YbSi (#63), (100) biaxial strain, ε = +2% | DFT-PBE (remark: doubtful) | average DOS within approximately ±0.2 eV of the Fermi level: 0.399 states/eV per atom | ⟨v_F⟩: 4.140 10⁵ m/s | elastic strain energy: 6.480 meV atom⁻¹